First-principles data

At the DD-PBE0 on HSE06 geometries level, substitutional Au next to substitutional N in diamond cubic elemental silicon (charge -1, spin 1/2, about Cs symmetry, nucleus: Si with 4 Si at 2.36 to 2.37 Å, 5.9 Å from the atom with the most spin, mean of 2 alike) shows a site spin magnetisation (Voronoi-cell integration) of 0.034 electrons.